DFT results

Re on W's site beside O on Se's site in free-standing monolayer 2H-WSe2
functional: hybrid DFT (HSE06)
remark: a hybrid suits the metal reservoir poorly; a lower bound, as the guest's own compounds aren't counted; not checked against measurements
formation energy when neutral (W-rich, with Re from hcp Re and O from O2 gas): -0.70 eV
formation energy when neutral (Se-rich, with Re from hcp Re and O from O2 gas): -1.68 eV

N on Se's site beside a vacancy of Se in the same plane in free-standing monolayer 2H-MoSe2
functional: r2SCAN+rVV10
remark: a lower bound, as the guest's own compounds aren't counted; not checked against measurements
formation energy when neutral (Mo-rich, with N from N2 gas): 2.18 eV
formation energy when neutral (Se-rich, with N from N2 gas): 4.23 eV